Computed values

r2SCAN run on Pt2CsSi2 (I4/mmm), (001) surface plane finished: surface energy = 0.32 J/m²
PBE run on B2 BePd (Pm-3m), (210) surface plane finished: surface energy = 1.77 J/m²
r²SCAN+rVV10 run on rock-salt PbTe (Fm-3m), (210) surface plane finished: surface energy = 0.43 J/m²
r²SCAN+D4 run on AgXeI (P4/nmm), (001) surface finished: surface energy = 0.05 J/m²
PBE run on Zn2Th (P6/mmm), (0001) surface plane finished: surface energy = 1.24 J/m²
r2SCAN run on Co3YB2 (P6/mmm), (10-10) surface plane finished: surface energy = 2.65 J/m²
PBE run on CoCeSi (P4/nmm), (001) surface plane finished: surface energy = 0.62 J/m²
PBE run on RhBe (Pm-3m), (310) surface finished: surface energy = 2.38 J/m²
r²SCAN+rVV10 run on PtGeP (Pbca), (010) surface plane finished: surface energy = 1.57 J/m²
r²SCAN+rVV10 run on TlNO2 (Amm2), (100) surface plane (remark: may be polar) finished: surface energy = 0.61 J/m²
r²SCAN+rVV10 run on In3Zr (I4/mmm), (112) surface plane finished: surface energy = 1.15 J/m²
r²SCAN+rVV10 run on Pb3O2I2 (C2/m), (20-3) surface finished: surface energy = 0.28 J/m²
r2SCAN run on NbZr11Cs2Te8 (Pmma), (010) surface plane finished: surface energy = 0.21 J/m²
PBE run on Cu, (100) surface plane finished: surface energy = 1.49 J/m² [measured: surface energy 1.7 J/m² (single crystal, (100) face, 300 K)]
r²SCAN+rVV10 run on cubic antiperovskite Li3OCl, (110) surface plane finished: surface energy = 0.76 J/m²
PBE run on BeCr (P4/mmm), (110) surface plane, NSP calculation finished: surface energy = 2.48 J/m²